Computed values

With r2SCAN+rVV10, we obtain for hexagonal LaI (space group P6₃/mmc) a plasma frequency of 1.26 eV, a rms Fermi velocity of 3.25 ×10⁵ m/s, a resistivity times mean free path of 112 ×10⁻¹⁶ Ω m², a lowest plasma frequency of 0.26 eV, a highest plasma frequency of 1.53 eV and a resistivity times mean free path along best axis of 76.4 ×10⁻¹⁶ Ω m².
With HSE06 + spin-orbit coupling, we obtain for n-type carriers in monoclinic SnGaBa₂P (space group P2₁/m) a Seebeck coefficient at 900 K (doping 1e+19 per cm³) of 2 μV/K.
With r2SCAN + spin-orbit coupling, we obtain for olivine Mn₂GeS₄ a magnetic anisotropy constant of 0.0019 MJ/m³ and a magnetic anisotropy energy of 0.0009 meV per magnetic atom.
Calculations on the Mössbauer signal from 193Ir nuclei in trigonal IrPdSbO₆ (space group P3̄1c) with r2SCAN meta-GGA yield a quadrupole splitting (Ir) of 0.51 mm/s, a field gradient Vzz (Ir) of 3.31 ×10²¹ V/m² and a field gradient's asymmetry (Ir) of 0.00.
Calculations on cubic Fe₄Cu₃TbO₁₂ (space group Im3̄) (temperature: 600 K) with r2SCAN+U yield a lattice thermal conductivity in 100 nm grains of 2.1 W/(m K) and a heat capacity weighted anharmonic linewidth percent of frequency of 5.6.
Calculations on a Sb-on-Ga antisite defect in orthorhombic ordered Ga₀.₂Al₀.₈Sb (space group Imm2) with DD-RSH-CAM yield a transition level above valence band (0/-2) of 1.59 eV and a transition level below conduction band (0/-2) of 0.06 eV.
Calculations on Mn at the Sn position in trigonal SnBiSbO₆ (space group P3̄1c) (optimal growth conditions for forming the defect) with r2SCAN with HSE06 band edges (remark: further charges may be stable) yield a formation energy with Fermi level in mid gap of 0.04 eV.
With r2SCAN with HSE06 band edges, we obtain for Co at the Al position in monoclinic Al₂Ge₂O₇ (space group C2/c) (optimal growth conditions for forming the defect) (remark: further charges may be stable) a formation energy with Fermi level at valence band top (charge +1) of -0.55 eV and a formation energy with Fermi level at valence band top (charge 0) of 0.72 eV.